Computed values

As measured, unstrained NbCo2 (C15 Cu2Mg type, Fd-3m) has a = 6.758 Å. We ran PBEsol on NbCo2 in Fd-3m (-1% biaxial strain in the (111) plane) and found that its lattice constant a is 6.608 Å, its density is 9.705 g/cm³, its mean distance to the nearest neighbour is 2.462 Å, its shortest distance from Co to its first shell of neighbours is 2.323 Å, its longest distance from Co to its first shell of neighbours is 2.350 Å and its strain normal to the (111) plane is 0.727 %. We ran PBEsol on Cu2ScAlO4 in P-6m2 (+1.5% biaxial strain in the (11-20) plane) and found that its calculated band gap is 1.74 eV. We ran PBEsol on magnesium zinc lead antimonide (MgZnPb2Sb4) in I-4 (lattice fixed to that of MgZnGe2Sb4) (remark: doubtful) and found that its density of states within about 0.2 eV of the Fermi level is 0.082 states/eV per atom. We ran PBEsol on manganese aluminum phosphide (Mn2AlP2) in Cmmm and found that its magnetic moment is 0.78 μB per atom.